{"formula": "CuIr3N", "sg": "#221", "xc": "DFT (LDA)", "electronic DOS in a window of about ±0.2 eV centered on the Fermi energy [states/eV per atom]": 0.637, "G_Hill [GPa]": 94.82, "VRH-averaged elastic modulus E [GPa]": 258.1, "C11 [GPa]": 494.8, "C12 [GPa]": 217.4, "C44 [GPa]": 73.20}
{"formula": "In5As3S3", "sg": "Pmm2", "case": "+1.2% biaxial strain in the (010) plane", "xc": "TASK", "calculated Eg^dir [eV]": 1.305}
{"formula": "Ru3Ta8Zn", "sg": "#123", "xc": "DFT-PBEsol", "electronic DOS in a window of about ±0.4 eV centered on the Fermi energy [states/eV per atom]": 0.733}
{"formula": "Co6CuPd", "sg": "#25", "xc": "DFT-PBEsol", "density ρ [g/cm³]": 9.795, "average nearest-neighbor distance ⟨dNN⟩ [Å]": 2.431, "unit cell dimension a [Å]": 2.534, "b lattice parameter [Å]": 8.144, "c-axis lattice parameter [Å]": 4.301, "⟨dNN⟩ (Cu site, 12-fold coordination) [Å]": 2.541}